{"formula": "amorphous InGaZnO4 quenched at 3 K/ps", "case": "Zn atom (bonded to 4 O; to 5 O without the defect; 3.45 Å from the defect) at an O vacancy (charge +2; the missing O was bonded to 1 In, 1 Ga and 1 Zn; nearest metals Zn at 2.3 Å, Zn at 2.8 Å, Ga at 3.0 Å, Ga at 3.0 Å and In at 3.2 Å)", "xc": "HSE06 on r2SCAN geometries", "remark": "such values missed their lab check; a learned potential made the glass", "⁶⁷Zn NQCC (C_Q) [MHz]": 18.5}
{"formula": "a-GaZnO (Ga:Zn = 1:2)", "case": "Zn atom (bonded to 4 O at 1.95 to 2.15 Å), defect-free, melt-quenched sample 1", "xc": "HSE06 on r2SCAN geometries", "remark": "such values missed their lab check; a learned potential made the glass", "⁶⁷Zn NQCC (C_Q) [MHz]": 23.8}
{"formula": "a-InZnO (In:Zn = 1:1)", "case": "Zn atom (bonded to 4 O; 2.74 Å from the defect) at interstitial H (charge -1; as a hydroxyl; nearest metals In at 2.6 Å, In at 2.6 Å, Zn at 2.7 Å, In at 2.7 Å and Zn at 2.7 Å)", "xc": "r²SCAN", "remark": "such values missed their lab check; a learned potential made the glass; the structure isn't a minimum in HSE06; it may ionize in a larger cell; metals trap two of the electrons, and in HSE06 such forms are almost never as stable as charge +1; includes a lasting rearrangement of the glass", "⁶⁷Zn NQCC (C_Q) [MHz]": 18.9, "asymmetry ηQ of the quadrupole coupling tensor": 0.54}
{"formula": "amorphous In-Zn oxide (In:Zn = 1:3)", "case": "Zn atom (bonded to 4 O at 1.94 to 2.08 Å) (the lower in coupling of 2 such), defect-free, quenched sample 4", "xc": "r2SCAN with semicore states", "remark": "such values missed their lab check; a learned potential made the glass", "⁶⁷Zn NQCC (C_Q) [MHz]": 19.8}